First-principles data

With r2SCAN+rVV10, we obtain for VMo3Se8 (P-6m2) a Drude plasma frequency of 0.26 eV, a vF,rms of 1.17 ×10⁵ m/s, a figure of merit ρ0λ of 971 ×10⁻¹⁶ Ω m², a lowest Drude plasma frequency of 0.07 eV, a maximum plasma frequency of 0.31 eV and a figure of merit ρλ along the optimal transport axis of 668 ×10⁻¹⁶ Ω m². With DFT (r2SCAN), we obtain for AlCGaY2 (No. 123) a Drude plasma frequency of 3.10 eV, a vF,rms of 5.62 ×10⁵ m/s, a figure of merit ρ0λ of 30.0 ×10⁻¹⁶ Ω m², a lowest Drude plasma frequency of 3.09 eV, a maximum plasma frequency of 3.12 eV and a figure of merit ρλ along the optimal transport axis of 27.4 ×10⁻¹⁶ Ω m².